Computed values

Compound, Space group, Method, Zn-site V_zz [×10²¹ V/m²], Asymmetry parameter η of the Zn EFG tensor, Zn quadrupolar coupling magnitude [MHz], max. NQR freq. (Zn) [MHz], Ga-site V_zz [×10²¹ V/m²], Asymmetry parameter η of the Ga EFG tensor
Ba₂ZnGa, P2₁/m, r²SCAN, -7.47, 0.35, 22.0, 6.46, 5.49, 0.84